Simulation summary

Within DD-RSH-CAM, a sodium substitutional on indium (Na_In) in Al₃As₄In in P4̄3m, no. 215 (an ordered alloy) is found to have a nearest-neighbour Na–As distance, charge state 0 of 2.70 Å, a magnitude of the Na displacement from its lattice site for defect charge 0 of 0.26 Å, a nearest-neighbour Na–As distance, charge state -1 of 2.66 Å and a magnitude of the Na displacement from its lattice site for defect charge -1 of 0.21 Å.